Compound; Case; Theory; Remark; Result
amorphous In-Zn oxide (In:Zn = 2:1); "Zn atom (bonded to 4 O; 3.73 Å from the defect) at an O vacancy holding one H (charge -1; as H on metal; the missing O was bonded to 3 In; nearest metals In at 2.0 Å, In at 2.0 Å, In at 2.2 Å, In at 3.3 Å and In at 3.8 Å)"; r2SCAN; "not checked against measurements; a learned potential made the glass; the structure isn't a minimum in HSE06; it may ionize in a larger cell; metals trap two of the electrons, and in HSE06 such forms are almost never as stable as charge +1; includes a lasting rearrangement of the glass; without the cell's charged background, about 0.2 eV higher per unit of positive charge; with the core hole its sign may differ"; "initial-state zinc 1s core-electron binding energy minus its mean value in the film without defects -0.09 eV; initial-state Zn 1s core-level binding energy shift relative to the same atom in the defect-free structure -0.02 eV"
the reaction N2H4* → NH2NH* + H* on Ir(111) precovered with 7.8 NH per nm²; 1.03 nm² cell; rev-vdW-DF2; -; "N-H bond length in the transition state (breaking bond) 1.70 Å; magnitude of the imaginary frequency at the transition state in the rigid-slab approximation 335 cm^-1; q_ads(TS), net Bader charge -0.21 e; change in forward activation energy on including zero-point energy -0.22 eV"
m-HfO2(001) on a-SiO2; "Hf atom (bonded to 6 O at 1.94 to 2.20 Å; 2.1 Å from the defect's centre; 1.2 Å into the monoclinic HfO2 from the interface) at an O vacancy with added 2 H (charge +4; 1.6 Å into the monoclinic HfO2 from the interface) in a stack"; HSE06 ΔSCF; "atoms' shifts narrowly missed their lab check; one small model of the interface; the passivant doesn't stay bonded at the defect; the frozen core made Hf's shifts 21% too large in test molecules"; Hf 4f core-level shift relative to the same atom in the defect-free structure 1.67 eV
reaction 1/2 [RhCl(PF3)2]2(g) + 1/2 HCHO(g) → Rh(s) + 2 PF3(g) + 1/2 CO(g) + HCl(g); -; CCSD(T) with measured sublimation enthalpies; -; reaction enthalpy at 298 K 0.92 eV
gas-phase dissociation IrCp(CO) → IrCp + CO; -; PBE0-D3(BJ)//ωB97X-D3(BJ); "not checked against measurements; a ground state's spin is unsure"; bond dissociation energy D_0 3.12 eV
gaseous ICN; name: cyanogen iodide; ωB97X-D3(BJ); -; "Hirshfeld charge q(I) 0.22 e; Hirshfeld charge q(C) 0.00 e; Hirshfeld charge q(N) -0.22 e"
polar dissociation of an isolated SiCl2(OH)2 molecule to SiCl(OH)2⁺ and Cl⁻ by electron impact; -; CCSD(T)//ωB97X-D3(BJ); not checked against measurements; reaction threshold energy from thermochemistry at 0 K 8.53 eV
surface reaction CH3CH* → CH2CH* + H* on the Si-terminated IrSi(011) surface (axes b < a < c); -; r2SCAN+rVV10//rev-vdW-DF2; the same calculation in rev-vdW-DF2 missed its lab check; reaction barrier measured from the adsorbed reactant 1.19 eV
an isolated pair of neutral Rb and Pt atoms; lowest electronic state found, spin-unrestricted; scalar-relativistic r2SCAN; -; "⟨S²⟩ at 0.8 Å 0.75; ⟨S²⟩ at 0.9 Å 0.75; ⟨S²⟩ at 1 Å 0.75; ⟨S²⟩ at 1.1 Å 0.75; ⟨S²⟩ at 1.2 Å 0.75; ⟨S²⟩ at 1.3 Å 0.75"
amorphous Ga-Zn-O with Ga:Zn = 1:1; "O atom (bonded to 1 Ga and 3 Zn; 3.93 Å from the defect) at interstitial H (charge -1; as a hydroxyl; nearest metals Ga at 2.4 Å, Ga at 2.5 Å, Zn at 2.5 Å, Ga at 2.7 Å and Ga at 2.9 Å)"; HSE06 on r2SCAN geometries; "such values missed their lab check; a learned potential made the glass; metals trap two of the electrons, and in HSE06 such forms are almost never as stable as charge +1; includes a lasting rearrangement of the glass; the sign means little, as η is near 1"; ¹⁷O quadrupolar coupling constant C_Q 3.48 MHz
hexafluoroacetylacetone (enol) adsorbed on bare cubic TaN(100), distorted; 0.65 intact molecules per nm²; r2SCAN+rVV10; "the thin slab distorts; the surface is metastable, as it has a lower form"; "substrate deformation energy E_def,sub 0.69 eV; ΔE_def of the adsorbate 2.80 eV; interaction energy of the deformed adsorbate and surface -7.77 eV; adsorption energy contribution from nonlocal vdW correlation -0.80 eV"
gas-phase ion-pair formation e⁻ + AlH(OMe)2 → AlH(OMe)⁺ + OCH3⁻ + e⁻; -; r2SCAN-D4//ωB97X-D3(BJ); not checked against measurements; reaction threshold energy from thermochemistry at 0 K 10.22 eV
a-InGaZnO4 at a low density of 5.53 g/cm³; "O atom (bonded to 1 In and 2 Ga; to 2 In and 1 Ga without the defect; 3.05 Å from the defect) at interstitial H (charge -1; as a hydroxyl; nearest metals In at 2.5 Å, Ga at 2.5 Å, Ga at 2.6 Å, Zn at 2.6 Å and In at 3.1 Å)"; LAK on r2SCAN geometries; "such values missed their lab check; a learned potential made the glass; metals trap two of the electrons, and in HSE06 such forms are almost never as stable as charge +1; includes a lasting rearrangement of the glass"; ¹⁷O quadrupolar coupling constant C_Q 5.32 MHz
the gas-phase dissociative electron attachment e⁻ + SrCl2 → SrCl + Cl⁻; -; ωB97M-V//ωB97X-D3(BJ); not checked against measurements; reaction threshold energy from thermochemistry at 0 K 1.37 eV
In on Bi's site in free-standing monolayer BiOCl; -; rev-vdW-DF2; -; charge state with the lowest formation energy at midgap E_F 0.00 e
the reaction PH2* → PH* + H* on Ni-terminated δ-Ni2Si(100) (axes b < a < c); -; rev-vdW-DF2; -; "P-H bond length in the transition state (breaking bond) 2.17 Å; magnitude of the imaginary frequency at the transition state in the rigid-slab approximation 264 cm^-1; q_ads(TS), net Bader charge -0.17 e; change in forward activation energy on including zero-point energy -0.09 eV"
N2H4* → 2 NH2* on Ni(111); -; harmonic transition-state theory on r2SCAN+rVV10//rev-vdW-DF2; the same calculation in rev-vdW-DF2 missed its lab check on barriers; "log₁₀ of the forward rate constant k_f (s⁻¹) at 200 °C 8.0; log₁₀ of the forward rate constant k_f (s⁻¹) at 300 °C 9.0; log₁₀ of the forward rate constant k_f (s⁻¹) at 400 °C 9.7; log10 of the reverse rate constant in s⁻¹ at 300 °C, per site at unit coverages -5.8; base-10 logarithm of the reactive sticking coefficient at 300 °C 0.0"
oxidation of the Si-Si bond in the silicon cluster model Si(SiH3)(OH)2-SiH3 by aqueous H2O2/HCl; 1 mol dm⁻³ preassociated etchant, 3 further water molecules treated explicitly, oxidation in more than one elementary step; r2SCAN-D4/SMD//B3LYP-D4; "this method missed its lab check; in ωB97M-V/SMD it lies below a neighboring minimum, so is no barrier from that side"; Gibbs free energy of the first transition state (Si-O bond formation and H transfer) relative to the separated reactants at 25 °C 49.0 kJ/mol
Ga segregated at the Σ5 (210)[001] symmetric tilt grain boundary in fcc Al; one impurity atom per 0.89 nm²; r2SCAN; not checked against measurements; E(solute at its most stable site on either fracture surface) − E(solute on a substitutional site in bulk Al) -0.56 eV
4H-SiC; O_i–O_i pair, 4H polytype, charge -1, spin 1/2, about C1 symmetry, nucleus: Si with 4 C at 1.86 to 1.90 Å, 1.86 Å from the atom with the most spin; r2SCAN on HSE06 geometries; this charge is never the stable one; local spin population from Voronoi analysis 0.010 electrons
chlorine substituting for oxygen in amorphous indium gallium zinc oxide (In:Ga:Zn = 1:1:2); O site, original bond lengths Ga–O 1.90 Å, Zn–O 2.08 and 2.25 Å, In–O 2.09 Å, E_F at the CBM, referenced to ½Cl2 and ½O2; r2SCAN; "a learned potential made the glass; not checked against measurements; one site in one model"; defect formation energy E^f[X^q] for q = +1 1.23 eV
bond scission of adsorbed CHNH2 that gives CHNH* and H* on molybdenum (111); -; harmonic transition-state theory on r2SCAN+rVV10//rev-vdW-DF2; the same calculation in rev-vdW-DF2 missed its lab check on barriers; "log₁₀ of the forward rate constant k_f (s⁻¹) at 200 °C 7.0; log₁₀ of the forward rate constant k_f (s⁻¹) at 300 °C 8.1; log₁₀ of the forward rate constant k_f (s⁻¹) at 400 °C 8.9; log10 of the reverse rate constant in s⁻¹ at 300 °C, per site at unit coverages -0.6"
amorphous SiO2 with 4.1 OH groups/nm²; "surface O atom (bonded to Si, and to Si of the adsorbate; 0.5 Å below the adsorbate-free surface's top heavy atom) beside the adsorbed product of the step O-H* + Si(nPr)(OMe)3 → O-Si(nPr)(OMe)2* + MeOH, adsorption density 0.69 nm⁻²"; PBEsol ΔSCF on r2SCAN+rVV10 geometries; "its lab check passed, but had no case like this; one small patch, and a learned potential made the glass; the surface is metastable, as it has a lower form; the product may have lower forms"; "O 1s binding energy (referenced to the vacuum level of the adsorbate-free surface, calibrated to one measured line) 538.27 eV; ΔBE(O 1s) vs. the substrate peak 0.11 eV"
gaseous SnH2(iPr); name: dihydrido(isopropyl)tin; binary-encounter-Bethe (BEB) theory on Hartree-Fock orbitals with an ωB97M-V threshold; not checked against measurements; "σ_ion (total, electron impact, 50 eV) 12.9 Å²; σ_ion (total, electron impact, 70 eV) 13.2 Å²; σ_ion (total, electron impact, 100 eV) 12.5 Å²; σ_ion (total, electron impact, 200 eV) 9.46 Å²; σ_ion (total, electron impact, 500 eV) 5.37 Å²; σ_ion (total, electron impact, 1000 eV) 3.21 Å²"
6-cation-layer unsupported (001) slab of anatase TiO2 (space group I41/amd); 2×2 cell, with 1 × (3 O replaced by 2 N) on each face per 57 Å² cell; PBEsol on r2SCAN+rVV10 geometries; not checked against measurements; "surface energy per unit area (mean of both faces, relative to the crystal and free NH3 and H2O at 0 K) 2.23 J m-2; reaction energy per 3 O replaced by 2 N in the bare film, consuming NH3 and releasing H2O (negative if favorable) 4.013 eV; absolute value of the vacuum-level discontinuity across the film 0.00 eV"
gaseous MoOBr4; name: tetrabromooxomolybdenum; ωB97M-V without VV10//ωB97X-D3(BJ); -; magnitude of the dipole moment 0.14 D
titanium-doped Hf0.5Zr0.5O2, monoclinic P21/c polymorph, 6.25% cation-site doping; epitaxially strained to the (001) plane of the polar phase at 0% biaxial strain, in its own lowest-energy orientation, single Hf15Zr15Ti2O64 SQS; r2SCAN+rVV10; not checked against measurements; "mean static relative permittivity at constant strain 19.8; static permittivity normal to the film at fixed strain, with its long axis along the film's normal and its twofold axis in the film's plane 16.3; direction-averaged optical permittivity 4.89; minimum principal static dielectric constant (clamped, constant strain) 15.8; middle principal static relative permittivity at fixed strain 21.5; largest principal static relative permittivity ε^S 22.3"
amorphous HfO2 with 6.7 OH/nm²; inhibitor layer of butanoic acid (bound by nPrCOOH + OH* → C4H7O2* + H2O), slab cell with a surface area of 1.19 nm²; ωB97M-V//r2SCAN+rVV10; "r2SCAN+rVV10 missed its lab check on layers' densities and losses; one patch of a glass that a learned potential made"; maximum coverage before sites run out or added molecules gain over 1.0 eV less than the first 5.9 molecules per nm²
pristine Si(100) in the p(2×2) buckled-dimer reconstruction after an uptake of 5.1 HF nm⁻²; recoil ejection of SiF2 from the surface, 5.607 eV center-of-mass recoil of SiF2 along the outward normal, with its Si atom 1.37 Å below the highest atom and 2 Si-Si bonds to the substrate, cell area 1.18 nm², T = 0 K, one trajectory; r2SCAN molecular dynamics; -; "kinetic energy of the SiF2 centre-of-mass motion normal to the surface after 13.3 fs 4.76 eV; kinetic energy of the SiF2 centre-of-mass motion normal to the surface after 28.3 fs 3.13 eV; kinetic energy of the SiF2 centre-of-mass motion normal to the surface after 47.8 fs 1.47 eV; kinetic energy of the SiF2 centre-of-mass motion normal to the surface after 83.8 fs 0.23 eV; kinetic energy of the SiF2 centre-of-mass motion normal to the surface after 155.8 fs 0.20 eV; kinetic energy of the SiF2 centre-of-mass motion normal to the surface after 220.3 fs 0.21 eV"
gas-phase ion-pair formation e⁻ + BH(NMe2)2 → B(NMe2)2⁺ + H⁻ + e⁻; -; ωB97M-V//ωB97X-D3(BJ); not checked against measurements; reaction threshold energy from thermochemistry at 0 K 8.62 eV
otherwise clean Si0.75Ge0.25(001)-(2×1) coherently strained to Si (−1.0% strain); reaction Cl* + H* → HCl(g) (recombinative desorption) at the two atoms of one dimer (Ge-Cl and Ge-H), lateral cell area of 2.36 nm²; r2SCAN+rVV10; "this method missed its lab check on barriers; one random arrangement of the alloy"; "activation energy 1.65 eV; reverse barrier height with respect to the products in their adsorbed state 0.05 eV; E_a,overall incl. desorption (largest energy increase from any state to a later one) 1.94 eV"
bare (0001)-oriented cobalt surface; "surface Co atom (bonded to 9 Co, and to Cl and Mo of the adsorbate; 0.3 Å above the adsorbate-free surface's top heavy atom) beside the adsorbed product of the step MoO2Cl* → MoO2* + Cl* (earlier: MoO2Cl2 dissociates at its bond to Cl), adsorption density 1.19 nm⁻²"; r2SCAN ΔSCF on r2SCAN+rVV10 geometries; "its lab check passed, but had no case like this; the product may have lower forms; about the mean of a spin-split line"; "ΔBE(Co 2p3/2) vs. the substrate peak -0.13 eV; initial-state component of the Co 2p3/2 binding energy shift with respect to the substrate line -0.11 eV; final-state (screening) contribution to the Co 2p3/2 binding energy shift from the substrate line -0.02 eV"